DFT results

r²SCAN+D3(BJ)-ATM predicts that a neutral vacancy on the Al sublattice (V_Al) in NaTl2AlF6 in Fm-3m (40-atom supercell) has a net spin magnetic moment per cell of 1 Bohr magnetons. r²SCAN predicts that Mg3Au2Zn4 in C2/m has an E_form of -0.27 eV/atom. LDA predicts that a Ru atom occupying a vanadium lattice site (Ru_V) in tetragonal spinel ZnV2O4 (sublattice concentration 1/8) (remark: doubtful: it includes the strain energy of another functional's geometry) has an energy of substitution of 3.89 eV. r²SCAN+rVV10 gives a H atom occupying a N lattice site (H_N) in CrNbCN in P4/mmm (sublattice concentration 1/8) an energy of substitution of 1.66 eV. r²SCAN predicts that In2SnSiO6 in P31m has a volume per atom of 15.5 Å3/atom. SevenNet-l3i5 (machine-learned potential) gives PtCu4 in I4/mmm (remark: doubtful: it relaxed to a cell whose proportions differ from the given one's by over 8%) a volume per atom of 12.7 Å3/atom. HSE06 gives a Pb atom occupying a Sr lattice site (Pb_Sr) (12-fold site) in Ruddlesden–Popper Sr3Ti2O7 in I4/mmm (sublattice concentration 1/12) (remark: doubtful: it includes the strain energy of another functional's geometry) an energy of substitution of 4.70 eV. PBEsol gives the (110) surface of ZrTa3Ga2 in Fmm2 (8.9 Å film) a calculated band gap of 0.00 eV. r²SCAN+SOC gives a neutral vacancy on the Al sublattice (V_Al) (site 1 of 2) in PdAl3 in Pnma (32-atom supercell) a density of electronic states g(E) within roughly 0.4 eV on either side of the Fermi level of 0.281 states/eV per atom. SG4 gives Cd2Zn3S3Se2 in R3m (remark: doubtful) an average ε∞ of 6.975 and a directionally averaged long-wavelength refractive index of 2.641. mBEEF gives a neutral Ti-on-Rh antisite in YTi2Rh2 in I4/mmm (25-atom cell, from the pure elements) (remark: doubtful: it includes the strain energy of another functional's geometry) a formation enthalpy of 2.91 eV. r²SCAN gives a Ge atom occupying a Pt lattice site (Ge_Pt) (site 1 of 2) in D0c Pt3Al (sublattice concentration 1/24) a density of electronic states g(E) within roughly 0.4 eV on either side of the Fermi level of 0.444 states/eV per atom. PBEsol predicts that MnNi3TeSe3 in R3m has an E_form of -0.31 eV/atom. PBEsol gives a Ga atom occupying an Au lattice site (Ga_Au) (site 2 of 3) in Sr2Au4InSn3 in C222 (sublattice concentration 1/12) a density of electronic states g(E) within roughly 0.4 eV on either side of the Fermi level of 0.370 states/eV per atom. LDA predicts that a neutral Nb antisite on the Al site (Nb_Al) (site 6 of 6) in TaNb3Al12 in P2/m (32-atom host supercell, chemical potentials taken from the elemental phases) (remark: doubtful: it includes the strain energy of another functional's geometry) has a formation enthalpy of 1.24 eV. r²SCAN+D3(BJ)-ATM predicts that a neutral H interstitial in In5NAs4 in I-4 (30-atom cell, from the pure elements) has a formation enthalpy of 0.76 eV. HISS gives the (010) surface of RbCl2F in Cm (6.9 Å film) an EA of 2.77 eV. SevenNet-0+D3(BJ) (machine-learned potential) gives the (0 0 1) facet of Na2TiO3 in C2/c (5.0 Å thick film) a surface formation energy of 1.03 J/m2. r²SCAN gives Ca2TiSiSe2O12 in C2 an E_form of -2.19 eV/atom. HSE06 predicts that a Cd atom occupying a Cu lattice site (Cd_Cu) in BaCuBiSe3 in P-1 (sublattice concentration 1/6) (remark: doubtful: it includes the strain energy of another functional's geometry) has an energy of substitution of 0.76 eV. rVV10 gives OsClBr3 in Cc a max. atomic spin moment ms of 1.161 Bohr magnetons. WC gives a Bi atom occupying a Ca lattice site (Bi_Ca) in CaPdF4 in I4/mcm (sublattice concentration 1/4) a net spin magnetic moment per cell of 0.968 Bohr magnetons and a max. atomic spin moment ms of 0.243 Bohr magnetons. HSE06 predicts that Zr6B2CS3 in P-1 has a density of electronic states g(E) within roughly 0.4 eV on either side of the Fermi level of 0.262 states/eV per atom. r²SCAN predicts that LuSc3In2F14 in Imm2 has a volume per atom of 14.9 Å3/atom. r²SCAN+SOC predicts that the (1 0 0) facet of LuCuAs2 in P4/nmm (5.7 Å thick film) has an electron work function of 4.59 eV. mBEEF predicts that a Pb atom occupying an Al lattice site (Pb_Al) (site 2 of 2) in Ga3Al4N7 in C2/m (sublattice concentration 1/16) has a calculated widest DOS gap near the Fermi level EF of 1.597 eV and a calculated HOMO-LUMO energy gap ΔEHL of 0.000 eV. MS1 predicts that Pb4Cd2S3Se3 in C2/m (remark: doubtful) has an effective mass of electrons of 0.19 m₀. r²SCAN predicts that the (0 1 0) facet of Zr2Mo3Si4 in P21/c (10.1 Å thick film) has an electron work function of 3.65 eV. r²SCAN+SOC gives a neutral vacancy on the Al sublattice (V_Al) (site 2 of 5) in Pt3Cu2Al10 in C2/m (45-atom supercell) (remark: doubtful: the k-mesh, or the interpolation on it, may be too coarse) a density of electronic states g(E) within roughly 0.4 eV on either side of the Fermi level of 0.352 states/eV per atom. optPBE-vdW predicts that Na2NiCrF7 in Imma (remark: not the ground state) has a max. atomic spin moment ms of 2.830 Bohr magnetons. MS-B86bl predicts that a Bi atom occupying a Pt lattice site (Bi_Pt) in Sn3PtS3Se5 in P3m1 (sublattice concentration 1/4) (remark: doubtful: it includes the strain energy of another functional's geometry) has an energy of substitution of 1.07 eV. r²SCAN gives Ni4Si in I4/m a calculated band gap of 0.00 eV.